Task: estimate the DFT (PBEsol) result for 4H-SiC [P63mc] (+2.4% uniaxial strain along [1-100]).
Answer: static εr 11
As measured, unstrained SiC (4H, P63mc) has a static permittivity of 10.2.

Task: estimate the DFT (PBE) result for ordered In0.5Al0.5N [P3m1] (+1.5% (0001) biaxial strain, out-of-plane dimension fixed) (remark: doubtful).
Answer: static εr 12